1. KPdP in P2<sub>1</sub>3: r2SCAN meta-GGA formation energy per atom -0.57 eV per atom
2. LaPd2Sb2 in P4/nmm: r2SCAN meta-GGA magnetic moment per atom 0.00 μB/atom
3. LaCrSe<sub>3</sub> in Pnma: r2SCAN meta-GGA bulk modulus B 75 GPa
4. ordered In<sub>0.25</sub>Al<sub>0.75</sub>P(100) surface in P-43m: r2SCAN meta-GGA surface formation energy 1.29 J m-2
5. CdPb<sub>2</sub>Bi<sub>2</sub> in I4/mmm: r²SCAN, intrinsic part, bands filled at 300 K σ<sub>SH</sub> (r2SCAN, spin ∥ spin current) 25 ħ/e S/cm, spin Hall conductivity (r2SCAN) 951 ħ/e S/cm
6. Cr3Si-type Ti<sub>3</sub>Hg: r2SCAN meta-GGA current spin polarization (I<sub>maj</sub> − I<sub>min</sub>)/(I<sub>maj</sub> + I<sub>min</sub>) 0.00 %, minimum directional plasma frequency 2.27 eV, highest Drude plasma frequency along any direction 2.27 eV, resistivity × mean free path (ρλ) 19.7 10⁻¹⁶ Ω m², (ρλ)_min (best transport axis) 19.7 10⁻¹⁶ Ω m², highest ρλ among the transport axes 19.7 10⁻¹⁶ Ω m²
7. cubic double perovskite barium magnesium tungstate, temperature: 300, mass of: Mg, mass: 65.4: Boltzmann equation in the hybrid HSE06, with Mg's mass set to 65.4 orientationally averaged κ<sub>ph</sub> at T = 300 K from the BTE with HSE06 force constants and an artificial mass for one element 5.88 W m⁻¹ K⁻¹, lattice thermal conductivity along the most conductive direction at 300 K from the Boltzmann transport equation (HSE06, atomic mass of one element changed) 5.88 W m⁻¹ K⁻¹, lowest directional κ<sub>L</sub> at 300 K from the HSE06 phonon Boltzmann transport equation with one element's mass modified 5.88 W m⁻¹ K⁻¹, ratio of maximum to minimum directional lattice thermal conductivity at 300 K from the Boltzmann transport equation with HSE06 and a modified atomic mass for one element 1.00, directionally averaged lattice thermal conductivity of the isotopically pure crystal at 300 K from the Boltzmann transport equation using HSE06, with an altered atomic mass for one element 5.94 W m⁻¹ K⁻¹, average fractional linewidth Γ/ω at T = 300 K from the HSE06 phonon BTE with a fictitious mass for one atomic species 1.52 %
8. Rb5AuI4 in I4/mmm: r²SCAN+rVV10 theoretical density 3.98 g/cc, signed distance to the hull of all other phases (positive above) 29 meV atom⁻¹, E<sub>coh</sub> per atom 2.77 eV per atom
9. LT-zirconium molybdate: HSE06, with r²SCAN's spin-orbit correction calculated absorber energy bandgap (E<sub>g</sub>) in the photodiode 4.63 eV
10. SrTiGeO<sub>5</sub> in P2<sub>1</sub>/c: strained cells' stresses (r²SCAN) longitudinal (P-wave) modulus fed into AMSET 178 GPa
11. Ba<sub>3</sub>ZnO<sub>4</sub> in Pnma, temperature: 300: r²SCAN+rVV10 largest principal value of the r2SCAN BTE lattice thermal conductivity tensor at 300 K 0.96 W m⁻¹ K⁻¹, Tr(κ<sub>L</sub>)/3 of the isotopically pure material at 300 K (BTE, r2SCAN functional) 0.88 W m⁻¹ K⁻¹, 4ph scattering rate Γ<sub>4ph</sub> normalised by the total rate for heat-carrying modes at 300 K (BTE with r2SCAN force constants) 21.0 %, κ-weighted median phonon MFP (r2SCAN, BTE, 300 K) 1.5 nm, phononic thermal conductivity κ<sub>ph</sub> parallel to the crystallographic a axis at 300 K from the BTE at the r2SCAN level 0.92 W m⁻¹ K⁻¹, b-axis κ<sub>l</sub> at T = 300 K obtained by solving the BTE with the r²SCAN functional 0.96 W m⁻¹ K⁻¹
12. Cd<sub>2</sub>ScSbO<sub>6</sub> in P2<sub>1</sub>/c: r2SCAN meta-GGA theoretical density 6.79 g/cc, signed distance to the hull of all other phases (positive above) -20 meV atom⁻¹, E<sub>coh</sub> per atom 4.66 eV per atom